Computed values

Within r²SCAN on r²SCAN+rVV10 geometries, the 6-cation-layer unsupported (101) slab of anatase TiO$_{2}$ (space group I41/amd) (dopants in the second cation layer: 1 Ca for Ti and 1 O vacancy in a bare 2×1 cell of 39 Å²) (remark: not checked against measurements) is found to have a solution energy (taking up rock-salt CaO and giving off rutile TiO2) of 1.350 eV per Ca and a ΔE$_{vac}$(doped) − ΔE$_{vac}$(undoped) with ΔE$_{vac}$ taken as dopant-side face minus far face of -0.04 eV.
Within r²SCAN+rVV10, a free-standing (-111) film of 6 cation layers cut from monoclinic (P21/c) ZrO2 (bare, doped with 1 Ca for Zr and 1 O vacancy per 44 Å² cell, dopants in the second cation layer) (remark: not checked against measurements; includes a move of the O vacancy to the surface) is found to have an E$_{sol}$(Ca) per Ca, rocksalt CaO absorbed, monoclinic ZrO$_{2}$ expelled of 0.481 eV per Ca and a ΔE$_{vac}$(doped) − ΔE$_{vac}$(undoped) with ΔE$_{vac}$ taken as dopant-side face minus far face of -0.67 eV.